DFT results

Q: What does LAK with a full core hole on r2SCAN geometries give for an O atom (neighbours Ga at 1.83 Å (which has 4 O), Ga at 1.87 Å (4 O), In at 2.17 Å (6 O)) in InGaZnO$_{4}$ with an amorphous structure (pristine structure from quench run 7, 1 eV line broadening, absolute energy scale set by the measured peak of ZnO) (remark: such values missed their lab check; a learned potential made the glass)?
A: The rising-edge energy at 0.25 Mb in the O K-edge absorption spectrum is 532.34 eV, the centre of gravity of the oxygen K-edge X-ray absorption spectrum over 528–548 eV is 538.78 eV, the O K-edge XAS peak position (1st of 3 peaks) is 534.9 eV, the position of the 2nd of 3 oxygen K-edge absorption peaks is 541.6 eV and the E$_{peak}$ (O K-edge absorption, peak 3 of 3) is 545.5 eV.

Q: What does PBEsol on HSE06 geometries give for B on Si's site next to interstitial Co in diamond cubic Si (Fd-3m) (charge 0, spin 1, about C3v symmetry, nucleus: Si with 4 Si at 2.36 to 2.41 Å and 1 Co at 2.44 Å, 2.44 Å from the atom with the most spin, mean of 3 alike)?
A: The site spin magnetisation (Voronoi-cell integration) is 0.048 electrons.

Task: estimate the binary-encounter-Bethe (BEB) theory on Hartree-Fock orbitals with an ωB97M-V threshold result for gaseous GeOBr2 (name: dibromooxogermanium) (remark: not checked against measurements).
Answer: total electron ionization cross section at 12 eV 0.341 Å², total electron ionization cross section at 15 eV 1.73 Å², total electron ionization cross section at 20 eV 4.60 Å², total electron ionization cross section at 30 eV 8.28 Å², total electron ionization cross section at 50 eV 11.2 Å² and total electron ionization cross section at 70 eV 11.6 Å²

Task: estimate the DFT (LDA) result for Er-doped polar orthorhombic ZrO$_{2}$ (Pca2₁) with Er on 6.25% of cation sites and charge-compensating vacancies on 1.56% of O sites (zero pressure, one Zr$_{30}$Er$_{2}$O$_{63}$ SQS) (remark: not checked against measurements).
Answer: orientationally averaged ε$_{∞}$ 5.41